Simulation summary

formula	symmetry	system	functional	remark	result
4H-silicon carbide	-	Mg_Si–As_Si, lowest-energy configuration for each charge state	r2SCAN	not checked against measurements	relaxation volume for q = +1, EF at the VBM 9.4 Å3; charge-state +1 relaxation volume, Fermi level pinned to the conduction band edge 9.8 Å3; ∂E^f/∂ε_biax, (001) plane, tensile ε > 0, q = +1, EF = VBM -235 meV/%; rate of change of the formation energy with uniaxial-stress tensile strain along [100], q = +1, Fermi energy at the valence band edge, lowest value over orientations -95 meV/%; max ∂E_form/∂ε for [100] uniaxial stress, tension positive, maximum taken over orientations, charge state q = +1, εF = VBM -93 meV/%
Ta2Si	I4/mcm	added Ta atom, having taken the site of one Si, which it pushed off	r2SCAN	-	Ω_rel (supercell size: 192 sites) 27.9 Å3; d_min(defect–Si) 2.49 angstrom; net atomic charge of the Ta defect atom from Bader analysis -0.19 e
cubic Y2O3	Ia-3	Si on Y's site next to interstitial O, in its lowest form at each charge	DD-r2SCAN	not checked against measurements	relaxation volume for q = +1, EF at the VBM -4.0 Å3; charge-state +1 relaxation volume, Fermi level pinned to the conduction band edge 0.7 Å3; minimum dE_f/dε over defect orientations for biaxial tensile strain in the (001) plane, q = +1, EF at the VBM 27 meV/%; maximum dE_f/dε over defect orientations for biaxial tensile strain in the (001) plane, q = +1, EF at the VBM 52 meV/%; rate of change of the formation energy with uniaxial-stress tensile strain along [110], q = +1, Fermi energy at the valence band edge, lowest value over orientations -33 meV/%; max ∂E_form/∂ε for [110] uniaxial stress, tension positive, maximum taken over orientations, charge state q = +1, εF = VBM 63 meV/%
polar orthorhombic hafnium oxide	Pca21, no. 29	Ta_Hf–Sr_Hf, lowest-energy configuration for each charge state	DD-r2SCAN	not checked against measurements	relaxation volume for q = -1, EF at the VBM 10.8 Å3; charge-state -1 relaxation volume, Fermi level pinned to the conduction band edge 9.0 Å3; ∂E^f/∂ε_biax, (001) plane, tensile ε > 0, q = -1, EF = VBM -206 meV/%; linear coefficient of E_f(ε) for uniaxial stress in the [100] direction, ε > 0 in tension, charge state -1, εF at the VBM -44 meV/%
zinc telluride	-	Bi_Zn, lowest-energy configuration for each charge state	r2SCAN	not checked against measurements	relaxation volume for q = -1, EF at the VBM 30.6 Å3; charge-state -1 relaxation volume, Fermi level pinned to the conduction band edge 14.4 Å3; minimum dE_f/dε over defect orientations for biaxial tensile strain in the (001) plane, q = -1, EF at the VBM -96 meV/%; maximum dE_f/dε over defect orientations for biaxial tensile strain in the (001) plane, q = -1, EF at the VBM -70 meV/%; rate of change of the formation energy with uniaxial-stress tensile strain along [110], q = -1, Fermi energy at the valence band edge, lowest value over orientations -51 meV/%; max ∂E_form/∂ε for [110] uniaxial stress, tension positive, maximum taken over orientations, charge state q = -1, εF = VBM -31 meV/%
zinc oxide	-	Sn_Zn–Ag_Zn, lowest-energy configuration for each charge state	HSE06	not checked against measurements	relaxation volume for q = +1, EF at the VBM 18.4 Å3; charge-state +1 relaxation volume, Fermi level pinned to the conduction band edge 21.0 Å3; ∂E^f/∂ε_biax, (001) plane, tensile ε > 0, q = +1, EF = VBM -264 meV/%; rate of change of the formation energy with uniaxial-stress tensile strain along [100], q = +1, Fermi energy at the valence band edge, lowest value over orientations -83 meV/%; max ∂E_form/∂ε for [100] uniaxial stress, tension positive, maximum taken over orientations, charge state q = +1, εF = VBM -70 meV/%
CaF2	Fm-3m	interstitial Pt, in the lowest form on its migration path	HSE06	a rival form or path lies close; not checked against measurements	defect relaxation volume for q = 0 33.9 Å3
magnesium oxide	-	Sc_Mg–Na_Mg, lowest-energy configuration for each charge state	r2SCAN	not checked against measurements	defect relaxation volume for q = 0 8.3 Å3; minimum dE_f/dε over defect orientations for biaxial tensile strain in the (001) plane, charge state 0 -123 meV/%; maximum dE_f/dε over defect orientations for biaxial tensile strain in the (001) plane, charge state 0 -113 meV/%; lowest slope of formation energy vs. tensile strain among defect orientations, uniaxial stress along [110], charge 0 -58 meV/%; highest slope of formation energy vs. tensile strain among defect orientations, uniaxial stress along [110], charge 0 -53 meV/%
indium phosphide	-	Se_P, lowest-energy configuration for each charge state	DD-r2SCAN	-	relaxation volume for q = +1, EF at the VBM 8.5 Å3; charge-state +1 relaxation volume, Fermi level pinned to the conduction band edge 22.6 Å3; ∂E^f/∂ε_biax, (001) plane, tensile ε > 0, q = +1, EF = VBM -34 meV/%; linear coefficient of E_f(ε) for uniaxial stress in the [110] direction, ε > 0 in tension, charge state +1, εF at the VBM -17 meV/%